DFT results

When an In atom (with a share of the trapped electrons; neighbours O at 2.08, 2.12 and 2.30 Å; nearest metal Zn at 2.50 Å; 2.98 Å from the defect) at an O vacancy holding one H (charge -1; as H on metal; the missing O was bonded to 1 In and 3 Zn; nearest metals Zn at 1.7 Å, Zn at 1.9 Å, Zn at 2.6 Å, In at 3.1 Å and Ga at 3.3 Å) in amorphous InGaZnO4 is calculated with DFT-r2SCAN (remark: a learned potential made the glass; metals trap two of the electrons, and in HSE06 such forms are almost never as stable as charge +1), the gain of s electrons in the atom's sphere (relative to the same atom without the defect) is 0.22.